We ran WC on CoTiGe in P6̄2m, no. 189 (ε_biax = +3.6% in the (0001) plane) (remark: doubtful: the average over energy may be far from the value at the Fermi level itself, and can even change the other way) and found that its average DOS within approximately ±0.2 eV of the Fermi level is 0.868 states/eV per atom.
When InSc₂YN in P4/mmm, no. 123 (+1.5% uniaxial deformation along [110]) is calculated with PET-OMAD-S (machine-learned potential) (remark: without LO-TO splitting), the highest-frequency Γ mode without LO–TO splitting is 481 cm^-1.
We ran PET-OMat-S (machine-learned potential) on CdAg₂GeSe₃Te in Cm, no. 8 ((010) biaxial strain, ε_∥ = +1.6%, ε_⊥ = 0) (remark: without LO-TO splitting) and found that its highest-frequency Γ mode without LO–TO splitting is 232 cm^-1.
We ran PBEsol+D3(BJ) on Al₃MgBa in I4̄m2, no. 119 (+1% uniaxial deformation along [100]) and found that its cell volume per atom is 23.7 A^3/atom.
We ran MACE-MPA-0 (machine-learned potential) on RuSe₂ in P4₂/mnm, no. 136 and found that its formation energy from the elements is -0.16 eV per atom. As measured, RuSe2 (Pa-3) has a formation enthalpy of -175.3 kJ/mol (298.15 K, weighted average of second- and third-law evaluations, selenium vapour pressure).
We ran r2SCAN on ZnSn₂Cd₂Se₅ in R3m, no. 160 and found that its calculated electronic band gap is 0.31 eV.
When AlCdCuS₃ in Cm, no. 8 is calculated with TASK (remark: doubtful), the m_h* (harmonic average over directions) is 1.106 mₑ.
We ran HSE06 on Al₅In₂Sb₄As₃ in R3m, no. 160 (at 1 GPa) and found that its lowest q = 0 optical phonon frequency ν_opt (minus sign if imaginary) is 28.56 cm^-1.
When AlRhMo in I4mm, no. 107 is calculated with PBEsol, the bulk modulus B_0 is 227 GPa.
We ran LDA on Y₂GeBr₂ in R3̄m, no. 166 and found that its Voigt–Reuss–Hill shear modulus is 16.96 GPa, its E_VRH is 43.25 GPa, its elastic tensor component C11 is 75.33 GPa, its elastic tensor component C12 is 25.38 GPa, its elastic tensor component C13 is 16.11 GPa and its elastic tensor component C33 is 39.95 GPa.
When CdPtSn in F-43m is calculated with r2SCAN, the formation energy from the elements is -0.45 eV per atom.
We ran TM on InNb₄C₂P in P6̄m2, no. 187 and found that its cell volume per atom is 14.5 A^3/atom.